Simulation summary

When the (11-2) facet of F1 O4 P1 Sn1 (space group C2/c) is calculated with DFT (r2SCAN), the surface formation energy is 0.88 J/m2. When the (0001) facet of As1 C6 Li2 Zn1 (space group P-6m2) is calculated with DFT (r2SCAN), the surface formation energy is 0.28 J/m2. When the (10-10) surface of W3PtC2 (space group P-6m2) is calculated with DFT (r2SCAN), the surface formation energy is 3.11 J/m2. We ran DFT (r2SCAN) on the (001) facet of Fe2Al2N (iron aluminum nitride) (space group P-4m2) and found that its surface formation energy is 1.28 J/m2. When the (40-1) facet of I3 O1 Ta1 (space group C2/m) is calculated with r²SCAN+rVV10, the surface formation energy is 0.16 J/m2. When the (310) facet of TiSi (titanium silicide) (space group Pnma) is calculated with DFT (r2SCAN), the surface formation energy is 1.74 J/m2. When the (0001) facet of Na3Zr6N8 (sodium zirconium nitride) (space group P-3m1) is calculated with DFT (r2SCAN), the surface formation energy is 0.42 J/m2. When the (130) facet of Y2CrB6 (yttrium chromium boride) (space group Pbam) is calculated with DFT (r2SCAN), the surface formation energy is 2.76 J/m2. When the (001) surface of LiCuSnS3 (space group Cc) is calculated with DFT (r2SCAN) (remark: may be polar), the surface formation energy is 0.53 J/m2. We ran r²SCAN+rVV10 on the (100) facet of Mg8MoSn7Sb16 (magnesium molybdenum tin antimonide) (space group P-4) and found that its surface formation energy is 0.60 J/m2. We ran r²SCAN+rVV10 on the (311) facet of Au3TaTe4 (gold tantalum telluride) (space group P-43m) and found that its surface formation energy is 0.52 J/m2. When the (001) facet of Fe-Co compound Fe2Co (space group I4/mmm) is calculated with DFT (r2SCAN), the surface formation energy is 2.85 J/m2. We ran DFT (r2SCAN) on the (100) surface of MnSi2 (space group P4/mmm) and found that its surface formation energy is 1.90 J/m2. We ran DFT (r2SCAN) on the (110) facet of Ir-Ga compound Ir15Ga16 (space group Cmmm) and found that its surface formation energy is 1.54 J/m2. We ran DFT (r2SCAN) on the (210) facet of BeAl2O4 (beryllium aluminum oxide) (space group Fd-3m) and found that its surface formation energy is 2.08 J/m2. When the (110) surface of Nd7VO4Se8 (space group Pbam) is calculated with DFT (r2SCAN) (remark: may be polar), the surface formation energy is 0.73 J/m2.